Computed values

According to HSE06, the hafnium palladium silicide Hf2PdSi2 (Immm, orthorhombic) has a formation energy of -0.96 eV/atom.